Formula & Space group & Method & Result \\
\hline
rhombohedral ZnGeF6 & R-3, No. 148 & hybrid DFT (HSE06) & calculated least direct gap 7.31 eV; calculated band gap with spin-orbit coupling 7.26 eV \\
monoclinic La4BBrCl4 & C2/m, No. 12 & r2SCAN+rVV10 & interband ε2 (3 eV) 3.1; interband ε2 (5 eV) 3.5 \\